Within r2SCAN meta-GGA, TiRhPt3 [C2/m] is found to have a volume of 14.9 Å³/atom.
Within r²SCAN+rVV10, Au2NpBr6 [C2/c] is found to have a volume of 31.9 Å³/atom.